Computed values

optB88-vdW//rev-vdW-DF2 predicts that the reaction Ru(dmbd)(CO)3* → Ru(CO)3* + dmbd* on Ru(10-15) precovered with 11.8 H per nm² (1.69 nm² cell, dmbd: 2,3-dimethylbutadiene) (remark: the same calculation in rev-vdW-DF2 missed its lab check on clean surfaces' barriers; an adsorbed state may be short-lived; it may split as it lands; DFT didn't follow the whole path) has a forward barrier Ea,fwd, referenced to the adsorbed reactant of 0.73 eV.